Within ωB97M-V//r2SCAN+rVV10, the reaction Si2Cl6(g) → SiCl3* + SiCl3* (dissociative adsorption) at neighbouring atoms of two dimers in one row (bare Si and bare Si) on otherwise H-passivated Si(001)-2×1 surface (periodic surface cell, 2.36 nm²) (remark: not checked against measurements) is found to have an energy of reaction, from isolated reactants to product of -3.54 eV.
Within RPBE//rev-vdW-DF2, the splitting of surface-bound CH3OH into surface-bound CH3O and H on the rhodium (211) surface already carrying 1.7 cyclopentadienyl ligands per square nanometer (cell cross-section 1.78 nm^2) (remark: not checked against measurements; the search may have missed a lower arrangement of the layer) is found to have a ΔE_r (each adsorbed species calculated separately) of -0.57 eV.
SiClCH2CHCH2_ad → CH2CHCH2_ad + SiCl_ad on NiSi(010) (Ni/Si-term., b < a < c) was studied in optB88-vdW//rev-vdW-DF2 (remark: not checked against measurements), where its ΔE_r (each adsorbed species calculated separately) equals 0.03 eV.
The reaction Mg-O + HCl → Mg-Cl + H-O of one molecule with one Mg-O bond in amorphous MgSiO3 (mean over 3 typical bonds) was studied in PBE0-D3(BJ) on r2SCAN+rVV10 geometries (remark: the same calculation in r2SCAN+rVV10 missed its lab check on reaction energies; a learned potential made the glass; the search is unsure in glasses with a metal; many such bonds gave no path; includes a settling of the glass itself; at some sites it includes a lasting rearrangement of the glass; at some sites it includes a settling of the glass itself), where its E(product) − E(empty glass) − E(free molecule) equals 0.09 eV.
The reaction H2(g) + Cl* → H* + HCl(g) (exchange with a surface group; the molecule's H atom bonds to the surface group's Cl atom, and the rest of the molecule stays on the surface) at a surface Al atom on otherwise unpassivated AlSb(110) surface (neighbouring Sb capped by H, 1.61 nm² simulation cell) was studied in RPBE//r2SCAN+rVV10 (remark: not checked against measurements), where its reaction energy after desorption of the gaseous product, relative to the separated reactants equals 1.31 eV.
Within ωB97M-V//r2SCAN+rVV10, the etch step *Zn + *SH + HCl(g) → *Zn-Cl + H2S(g) (HCl turning SH into H2S) on zinc-blende ZnS(110), with one H2S for each top Zn, a third of them split into SH and H (1.22 nm² cell) (remark: not checked against measurements; the product is barely a minimum; the reference surface relaxed to a lower form) is found to have a reaction energy with products still adsorbed, relative to the separated reactants of 0.09 eV.
The etch step (*Ge)GeBr3 + HCl(g) → *GeH + GeBr3Cl(g) (HCl breaking the last Ge-Ge back bond; once the site has reacted with 2 Br2) on Ge(100)-(2×1), with one Br on each dimer atom (1.28 nm² cell) was studied in RPBE//r2SCAN+rVV10 (remark: not checked against measurements; includes the strain of a crowded layer; may include the relief of strain in an etched pit; other bonds change too), where its relative energy of the separated products (separated reactants = 0) equals -3.80 eV, its relative energy of the adsorbed product state (separated reactants = 0) equals -3.66 eV and its desorption energy of the gas-phase product equals -0.13 eV.
Within optB88-vdW//rev-vdW-DF2, dissociation of adsorbed CH2C(C)CH2 into CH2C(C)CH* and H* on Al-terminated ZrAl3(110) (D0₂₃ structure) (remark: not checked against measurements) is found to have a ΔE_r (each adsorbed species calculated separately) of 0.12 eV.
cleavage of SiH2I2* into SiHI2* + H* on a NbSi2(10-12) slab terminated by Si and pre-covered by 7.8 CH3O per nm² (cell cross-section 1.53 nm^2) was studied in RPBE//rev-vdW-DF2 (remark: not checked against measurements; the surface itself rearranges; it may split as it lands; includes a transfer of charge that depends on the cell, and is probably overstated), where its ΔE_r (each adsorbed species calculated separately) equals 0.58 eV.
the surface reaction HCHO_ads → HCO_ads + H_ads on Ir(111) with 2.9 × 10¹⁴ cm⁻² of preadsorbed CH2CHCH2 (cell cross-section 1.03 nm^2) was studied in optB88-vdW//rev-vdW-DF2 (remark: not checked against measurements), where its ΔE_r (each adsorbed species calculated separately) equals -0.59 eV.
Within rev-vdW-DF2, SiH2N(CH3)2* dissociation to SiHN(CH3)2* and H* on Mo/Si-terminated t-MoSi2(110) (remark: not checked against measurements) is found to have a ΔE_r (each adsorbed species calculated separately) of -0.02 eV.
The reaction H2O(g) + H* → OH* + H2(g) (exchange with a surface group; the molecule's H atom bonds to the surface group's H atom, and the rest of the molecule stays on the surface) at a surface Ga atom on otherwise unpassivated GaN(10-10) surface (periodic surface cell, 1.32 nm²) was studied in ωB97M-V//r2SCAN+rVV10 (remark: not checked against measurements), where its reaction energy after desorption of the gaseous product, relative to the separated reactants equals -0.50 eV.
Within r2SCAN+rVV10//rev-vdW-DF2, the reaction Ni(tmeda)Cl* → NiCl* + tmeda* on Al-terminated NiAl(100) (tmeda: tetramethylethylenediamine) (remark: this method puts whole depositions too far uphill) is found to have a ΔE_r (each adsorbed species calculated separately) of 0.29 eV.
the reaction Si(CH3)(N(C(CH3)(NCH3))(CH3))* → Me-amd* + SiCH3* on Co(0001) (Me-amd: N,N'-dimethylacetamidinate) was studied in optB88-vdW//rev-vdW-DF2 (remark: not checked against measurements), where its ΔE_r (each adsorbed species calculated separately) equals -0.09 eV.
the reaction BH3* → BH2* + H* on Mo(110) precovered with 2.3 acac per nm² (1.75 nm² cell, acac: acetylacetonate) was studied in RPBE//rev-vdW-DF2 (remark: not checked against measurements; the layer rearranges into a higher form than its reference, and a lower one may exist; the layer has a lower arrangement that the search missed), where its ΔE_r (each adsorbed species calculated separately) equals 0.14 eV.
Within PBE0-D3(BJ) on r2SCAN+rVV10 geometries, the reaction Si-H + H2 → Si-H + H2 of one molecule with one Si-H bond in Si-rich a-SiN:H with 13 at.% H (Si52N56H16 model) (at one 1.49 Å bond picked for a low transition state, with the attacked Si bonded to 1 H, 2 N and 1 Si, and the leaving H to 1 Si) (remark: the same calculation in r2SCAN+rVV10 missed its lab check on reaction energies; the glass is a bond-switching model; an exchange, so it measures only a rearrangement of the glass) is found to have an energy of reaction (referenced to the free gas and pristine glass, with the byproduct desorbed to the gas phase, negative when favorable) of 0.00 eV.
The ligand transfer F* + HCOOH → HCOO* + HF, which hands HCOO to a top Zr atom (originally bonded to 6 F) on β-phase ZrF4(-111) (1.80 nm^2 surface supercell) was studied in rev-vdW-DF2//r2SCAN+rVV10 (remark: not checked against measurements; the product has a lower form), where its ΔE_r from isolated reactants to desorbed products equals 0.62 eV and its product desorption energy equals 0.22 eV.
Within RPBE//r2SCAN+rVV10, the reaction ZnEt2 → ZnEt* + Et* (dissociative adsorption) on bare Cu2O(111) (slab area 1.24 nm² per cell) (remark: not checked against measurements; the reference surface relaxed to a lower form) is found to have a reaction energy ΔE_r with respect to the isolated reactants of 0.18 eV and a reaction energy referenced to the separated reactants, for the most favorable site found of -0.14 eV.
The reaction CH3* + H* → CH4(g) (recombinative desorption) at neighbouring atoms of two dimers in one row (Ge-CH3 and Sn-H) on otherwise H-passivated Ge(001)-2×1 surface (periodic surface cell, 2.56 nm²) was studied in RPBE//r2SCAN+rVV10 (remark: not checked against measurements), where its reaction energy with products at infinite separation equals 0.17 eV, its reaction energy, final state = products on the surface before desorption equals 0.24 eV and its desorption energy of the gaseous product equals -0.07 eV.
The reaction Ta-N + H2S → Ta-SH + H-N of one molecule with one Ta-N bond in amorphous Ta3N5 (at one 2.01 Å bond picked for a low transition state and as typical, with the attacked Ta bonded to 5 N, and the leaving N to 3 Ta at angles of 101° and 141° to the bond) was studied in PBE0-D3(BJ) on r2SCAN+rVV10 geometries (remark: the same calculation in r2SCAN+rVV10 missed its lab check on reaction energies; a learned potential made the glass; other bonds change too; the search is unsure in glasses with a metal; the molecule falls apart with no barrier; the attacked bond doesn't fully break; includes a lasting rearrangement of the glass), where its E(product) − E(empty glass) − E(free molecule) equals -0.46 eV.
The etch step (*Ge)2(*SiH)Ge• + Br2(g) → (*Ge)2(*SiH)GeBr + Br(g) (the dangling bond taking Br from Br2) on Si0.5Ge0.5(100)-(2×1), with one H on each dimer atom (1.22 nm² cell) was studied in rev-vdW-DF2//r2SCAN+rVV10 (remark: not checked against measurements; one random arrangement of the alloy; other bonds change too; the by-product is still bonded; without the halogen atom's spin-orbit coupling), where its relative energy of the adsorbed product state (separated reactants = 0) equals -2.21 eV.
the reaction SiH3CH3* → SiH2CH3* + H* on Si-terminated MnP-type RhSi(011) (axes b < a < c) precovered with 4.4 PF3 per nm² (cell cross-section 1.58 nm^2) was studied in r2SCAN+rVV10//rev-vdW-DF2 (remark: not checked against measurements), where its ΔE_r (each adsorbed species calculated separately) equals -0.80 eV.
the reaction Ru(dmbd)(CO)3* + O* → Ru(CH3C(CH)C(CH2)CH3)(CO)3* + OH* on Ru(10-15) (dmbd: 2,3-dimethylbutadiene) was studied in RPBE//rev-vdW-DF2 (remark: this method puts whole depositions too far uphill), where its ΔE_r (each adsorbed species calculated separately) equals -0.55 eV.
The etch step *Ti + *OH + HBr(g) → *Ti-Br + H2O(g) (HBr turning OH into H2O; once the site has reacted with 1 HBr) on bare anatase TiO2(001) surface (1.28 nm^2 surface supercell) was studied in HSE06-D3(BJ)//r2SCAN+rVV10 (remark: not checked against measurements; the surface is metastable, as it has a lower form), where its ΔE_r from isolated reactants to desorbed products equals -0.32 eV.